DFT results

Rh7In (Fm-3m) by TM -> heat of formation -0.10 eV per atom
MgAu₂Al (Fm3̄m) by EAM (force field) -> V/N 18.3 Å^3/atom
ZrNiCuSi2 (I-4m2) by r2SCAN+rVV10 -> density of states within about 0.2 eV of the Fermi energy 0.261 states/eV per atom
K₂CdSiSe₄ (I4̄2m) by rSCAN -> calculated band gap 1.20 eV
Na₃YO₃ (Pm3̄m) by DFT (r2SCAN) -> D_calc 3.418 g/cm³, average nearest-neighbour interatomic distance 2.321 Å, unit cell dimension a 4.642 Å, ⟨d⟩ from the Y site to its 6 NNs 2.321 Å
TaNbO₂I₆ (Cm) by r2SCAN+D3(BJ) (remark: doubtful) -> CBM effective mass 5.75 m_0
HfNbN (Pmn2₁) by SOGGA -> density of states within about 0.2 eV of the Fermi energy 0.317 states/eV per atom
TiRhCuPb (F4̄3m) by BEEF-vdW (remark: without LO-TO splitting) -> highest optical phonon frequency at Γ 170 1/cm